{"formula": "Imm2 Cu₂SnTe₃(101)/P4₂/nmc HfO₂(101) interface", "xc": "r2SCAN+rVV10", "shortest distance across the interface [Å]": 2.04, "potential step due to the interface dipole [eV]": 0.199}
{"formula": "I4/mcm W5Si3(100) on Pn-3m SiC2N4(100)", "xc": "r2SCAN+rVV10 with HSE06 band edges", "remark": "this method failed a lab check: a barrier's change between two metals on one substrate", "n-type Schottky barrier [eV]": 2.22, "p-type Schottky barrier [eV]": 3.34}
{"formula": "R3̄m NaScO₂(0001) deposited on P4₂/nmc HfO₂(101)", "xc": "r2SCAN+rVV10 with HSE06 band edges", "valence band step from HfO₂ to NaScO₂ [eV]": 4.62, "conduction band step from HfO₂ to NaScO₂ [eV]": 4.10}
{"formula": "F4̄3m ZnTe(110) deposited on Pnma Sr₃GeO(100)", "xc": "r2SCAN+rVV10 with HSE06 band edges", "valence band step from Sr₃GeO to ZnTe [eV]": -1.19, "conduction band step from Sr₃GeO to ZnTe [eV]": 0.182}
{"formula": "Pm3̄m VTc(100)/Ia3̄ AgSbF₆(100) interface", "xc": "r2SCAN+rVV10", "shortest distance across the interface [Å]": 1.82, "potential step due to the interface dipole [eV]": -1.27}
{"formula": "Pm3̄m KMgF₃(100) deposited on I4̄m2 KGa₃(112)", "xc": "r2SCAN+rVV10 with HSE06 band edges", "valence band step from KGa₃ to KMgF₃ [eV]": -6.65, "conduction band step from KGa₃ to KMgF₃ [eV]": 2.63}
{"formula": "Fm3̄m NdS(100)/Pnma GeSe(001) interface", "xc": "r2SCAN+rVV10", "remark": "this method failed a lab check: work of separation", "ideal work of separation [J m-2]": 0.711}
{"formula": "C2/m NbTe₂(101̄)/C222₁ Y₃TaO₇(010) interface, coincidence cell 2", "xc": "r2SCAN+rVV10", "remark": "this method failed a lab check: work of separation", "ideal work of separation [J m-2]": 0.539}
{"formula": "P2₁/c MoO₂(100)/Fm3̄m Cu(111) interface, coincidence cell 3", "xc": "r2SCAN+rVV10", "ideal work of separation [J m-2]": 1.45, "shortest distance across the interface [Å]": 1.95, "contact potential [eV]": -0.541}
{"formula": "Fm-3m Ca(100) on Fm-3m LaS(100)", "xc": "r2SCAN+rVV10", "ideal work of separation [J m-2]": 0.735, "shortest distance across the interface [Å]": 2.87, "contact potential [eV]": 0.835}
{"formula": "Cmcm KCuO₂(110) deposited on F4̄3m GaAs(110)", "xc": "r2SCAN+rVV10 with HSE06 band edges", "valence band step from GaAs to KCuO₂ [eV]": -1.76, "conduction band step from GaAs to KCuO₂ [eV]": -0.123}
{"formula": "I4₁/amd Sn(101)/P3̄m1 La₂O₃(011̄1) interface, coincidence cell 2", "xc": "r2SCAN+rVV10", "remark": "this method failed a lab check: work of separation", "ideal work of separation [J m-2]": 0.708}